Computed values

We ran r2SCAN+rVV10 on CsGaS<sub>3</sub> (P2<sub>1</sub>/c, #14) and found that its quadrupole coupling size (Ga) is 8.37 MHz and its highest NQR line (Ga) is 4.61 MHz.